Computed values

Crystal & Symmetry & System & Method & Remark & Surface energy [J/m2] \\
\hline
Sc4RhInGa2 & R-3m & (10-10) surface, 5.5 Å film & HSE12s & doubtful: it includes the strain energy of another functional's geometry & 1.3 \\